First-principles data

We ran r2SCAN on an O atom (bonded to 3 Ga; 3.17 Å from the defect) at an O vacancy (charge +2; the missing O was bonded to 3 Ga; nearest metals Ga at 1.7 Å, Ga at 2.0 Å, Ga at 2.0 Å, Ga at 3.0 Å and Ga at 3.5 Å) in amorphous Ga<sub>2</sub>O<sub>3</sub> (remark: not checked against measurements; a learned potential made the glass; includes a lasting rearrangement of the glass; without the cell's charged background, about 0.2 eV higher per unit of positive charge; with the core hole its sign may differ) and found that its initial-state O 1s core-level binding energy shift relative to the O average in the defect-free film is -0.19 eV and its initial-state oxygen 1s core-electron binding energy minus that of the same atom without the defect is -0.32 eV.